Simulation summary

formula  space group  system  functional  remark  substitution energy [eV]
triclinic NaIBr$_{3}$  P$\bar{1}$, No. 2  S-on-Br substitution (3-fold site), 1 in 18  DFT-HSE06  doubtful: it includes the strain energy of another functional's geometry  1.67